First-principles data

β-Si3N4(0001) with 6.0 NH2 and 6.0 NH per nm², band of the symmetric N-H stretch of weakly hydrogen-bonded NH2 bonded to Hf and Si (one mode per cell) at the reacting site before the step N-HfCl3* + NH3 → N-HfCl2(NH2)* + HCl (earlier: HfCl4 binds at N-H and loses Cl as HCl), 1.5 nm² cell by PBEsol (remark: not checked against measurements) => infrared intensity (per cell, field normal to the surface) 1.1 km/mol
(101) surface of α-cristobalite SiO2 with 4.9 Q³ silanols/nm², band of the C-H stretch of CH bonded to two C and Ru (4 modes per cell) at the reacting site after the step O-H* + Ru(EtCp)(dmpd) → O-Ru(EtCp)* + Hdmpd (dmpd = 2,4-dimethylpentadienyl), 1.6 nm² cell by PBEsol (remark: not checked against measurements; the product may have lower forms; rough, from few k-points) => infrared intensity (per cell, summed over both in-plane directions) 8.9 km/mol
clean Ru(0001), band of the Mo-O stretch of O bonded to Mo and Ru (one mode per cell) at the reacting site after the step MoO2Cl2 → MoOCl2* + O*, 1.0 nm² cell by rev-vdW-DF2 (remark: not checked against measurements; the product may have lower forms) => infrared intensity (per cell, field normal to the surface) 0.8 km/mol
otherwise H-covered Si(110), band of the Si-H stretch of SiH bonded to Si (one mode per cell) at the reacting site after the step SiH2Cl* → SiH* + HCl(g) (at two bonded surface atoms (Si-SiH2Cl and Si-H)), 1.3 nm² cell by rev-vdW-DF2 (remark: not checked against measurements; the product may have lower forms) => infrared intensity (per cell, field normal to the surface) 6.6 km/mol
Ge(100)-(2×1) surface made up of H–Ge–Ge–OH dimers with all OH groups on one side of the row, band of the rock of CH3 bonded to C (mixed with the rock of CH2 bonded to C and N; the 3rd highest in wavenumber of 3 such; one mode per cell) at the reacting site after the step O-H* + Hf(NEtMe)4 → O-Hf(NEtMe)3* + HNEtMe, 1.3 nm² cell by PBEsol (remark: not checked against measurements; the product may have lower forms; rough, from few k-points) => infrared intensity (per cell, summed over both in-plane directions) 2.4 km/mol
clean Cu(111), band of the in-plane vibration of H bonded to three Cu (2 modes per cell) at the reacting site after the step EtSH → SEt* + H* (EtSH dissociates at a bond to H), 0.9 nm² cell by r²SCAN+rVV10 (remark: not checked against measurements; the product may have lower forms) => infrared intensity (per cell, field normal to the surface) 0.0 km/mol
HfO2(-111) (monoclinic, hydroxylated, terminal OH 2.3/nm², bridging OH 2.3/nm²), band of the Hf-O stretch of OH bonded to Hf (mixed with the torsion of OH bonded to Hf; one mode per cell) at the reacting site before the step O-H* + SiMe3Cl → O-SiMe3* + HCl, 1.3 nm² cell by PBEsol (remark: not checked against measurements) => infrared intensity (per cell, field normal to the surface) 29 km/mol
AlN(10-10) slab with a single H adsorbed on every top-layer N and a single NH2 on every top-layer Al, band of the wag of NH2 bonded to Al and Mo (mixed with the twist of NH2 bonded to Al and Mo; one mode per cell) at the reacting site after the step N-H* + MoO2Cl2 → N-MoO2Cl* + HCl, 0.9 nm² cell by PBEsol (remark: not checked against measurements; the product may have lower forms; rough, from few k-points) => infrared intensity (per cell, summed over both in-plane directions) 100 km/mol
fluorinated monoclinic ZrO2(-111), with 18.0 F per nm², band of the antisymmetric Zr-F stretch of F bonded to three Zr (mixed with the Zr-F stretch of F bonded to two Zr; 3 modes per cell), 1.3 nm² cell by rev-vdW-DF2 (remark: not checked against measurements) => infrared intensity (per cell, field normal to the surface) 3.5 km/mol
OH-terminated α-Al2O3(0001) with 15.3 bridging OH nm⁻², band of the umbrella of CH3 bonded to O (3 modes per cell) at the reacting site after the step O-H* + Hf(OMe)4 → O-Hf(OMe)3* + MeOH, 1.4 nm² cell by PBEsol (remark: not checked against measurements; the product may have lower forms; rough, from few k-points) => infrared intensity (per cell, summed over both in-plane directions) 11 km/mol